Calculations on the (010) surface of NbMo (Cmmm) (9.2 Å film) with PBE yield a workfunction of 4.5 eV.
With PBE, we obtain for a thin film exposing the (110) face of Au (approximately 9 Å thick) a workfunction of 5.0 eV.
Calculations on the (11-20) surface of BiCu (P63/mmc) (film 11.1 angstroms in thickness) with PBE yield a workfunction of 4.2 eV.
Calculations on the (100) surface of ZrMoTe8 (P422) (6.6 Å film) with PBE yield a workfunction of 4.5 eV.
Calculations on the (10-10) surface of hcp Tc (P63/mmc) (14.1 Å film) with PBE yield a workfunction of 4.5 eV. Measurements on Tc (P63/mmc) find a work function of 4.58 eV (polycrystal).
Calculations on the (010) surface of Hf4CN3 (C2/m) (film 4.8 angstroms in thickness) with PBE yield a workfunction of 3.6 eV.
With PBE, we obtain for the (100) surface of BaCuGaP2 (I-4m2) (film 5.9 angstroms in thickness) a workfunction of 3.7 eV.
Calculations on the (11-20) surface of AgCu (R-3m) (film 6.9 angstroms in thickness) with WC (remark: doubtful: the k-mesh, or the interpolation on it, may be too coarse) yield a workfunction of 4.2 eV.
Calculations on the (101) surface of RhPt (P4/mmm) (film 6.8 angstroms in thickness) with r²SCAN+SOC yield a workfunction of 5.4 eV.
With r²SCAN, we obtain for the (100) surface of LaCu2Si2 (I4/mmm) (film 6.2 angstroms in thickness) a workfunction of 3.9 eV.
Calculations on the (110) surface of fcc Ir (Fm-3m) (6.8 Å film) with PBE yield a workfunction of 4.7 eV. Experimentally, it has a work function of 5.42 eV (fcc, single crystal, (110) face, field emission retarding potential).
Calculations on neutral Ge_{Te} (next to 6 Bi) in a sheet of GeBi2Te4 (supercell of 28 atoms at an in-plane biaxial strain of +3%) with PBE (remark: doubtful) yield a workfunction of 5.0 eV.
With PBEsol, we obtain for the (10-11) surface of Ta2NbC3 (P-62m) (film 10.0 angstroms in thickness) a workfunction of 4.8 eV.
Calculations on the (010) surface of Ta4V (Fmmm) (film 9.2 angstroms in thickness) with PBEsol yield a workfunction of 4.9 eV.
Calculations on a thin film exposing the (100) face of TiSi (t ≈ 10 Å, outermost Si atoms replaced with V) with SCAN yield a workfunction of 4.0 eV.
Calculations on the (11-20) surface of WC-type MoN (P-6m2) (film 12.8 angstroms in thickness) with PBEsol yield a workfunction of 4.4 eV. Measurements on MoN (phase not stated) find a work function of 5.33 eV (capacitor top electrode material).
With vdW-DF, we obtain for the (11-20) surface of Sc2CuGeN4 (P-6m2) (film 8.5 angstroms in thickness) a workfunction of 3.8 eV.
Calculations on the (001) surface of Co2NiSi6 (Immm) (22.5 Å film) with LDA yield a workfunction of 5.2 eV.
Calculations on the (100) surface of TiVO4 (I-4m2) (film 5.7 angstroms in thickness) with PBE yield a workfunction of 4.7 eV.
Calculations on a (110) film of HfRu (about 11 Å thick) with PBEsol yield a workfunction of 4.4 eV.
Calculations on the (10-10) surface of NbMo2 (P-3m1) (film 15.5 angstroms in thickness) with WC yield a workfunction of 4.1 eV.
Calculations on the (001) surface of MoAl12 (Im-3) (7.5 Å film) with PBEsol yield a workfunction of 4.1 eV.
Calculations on the (110) surface of RhAl3 (P4/mmm) (film 6.0 angstroms in thickness) with r²SCAN yield a workfunction of 4.6 eV.
Calculations on the (11-20) surface of LiOsO3 (R-3c) (film 10.2 angstroms in thickness) with PBEsol yield a workfunction of 5.2 eV.